Simulation summary

HSE06 predicts that Bi on Al's site in Ga3AlP4 (P-43m) (an ordered alloy) has a d_min(Bi–P), q = +2 of 2.57 angstrom, a Bi dopant offset from the lattice site at q = +2 of 0.00 angstrom, a d_min(Bi–P), q = +1 of 2.62 angstrom, a Bi dopant offset from the lattice site at q = +1 of 0.00 angstrom, a d_min(Bi–P), q = 0 of 2.68 angstrom and a Bi dopant offset from the lattice site at q = 0 of 0.01 angstrom.